[the study of doping limits (r²SCAN, against HSE06's band edges)] delafossite LuAgO2: E_pin(p-type) − E_VBM = 0.01 eV, n-type doping limit below the conduction band minimum = 1.28 eV
[the study of doping limits (r²SCAN+rVV10, against HSE06's band edges)] ScInS3 in P3m1: E_pin(p-type) − E_VBM = 0.55 eV, n-type doping limit below the conduction band minimum = 0.23 eV